{"formula": "ZrTiSe5S", "sg": "Pm", "xc": "HSE06+D3(BJ)", "energy of mixing from ZrTiS6 and ZrTiSe6 in the Pm structure [meV/atom]": 10.03}